Computed values

crystal	space group	method	result
monoclinic ordered Si₀.₁Ge₀.₉	#8	GGA-PBEsol	V/N 22.5 Å^3/atom
monoclinic Cd₂V₂O₇	#12	GGA-PBEsol	VRH shear modulus G 27.67 GPa; E_VRH 75.52 GPa; νH 0.365; longitudinal wave velocity of the polycrystalline aggregate 5.245 km s⁻¹; transverse sound velocity vt of the polycrystalline aggregate 2.420 km s⁻¹; θD from the mean sound velocity 336.6 K
trigonal Fe₂CoIr₆	#162	r²SCAN+SOC	theoretical Eg 0.00 eV
CsAgCdO2	C2/m	GGA-PBEsol	enthalpy of formation -0.81 eV atom⁻¹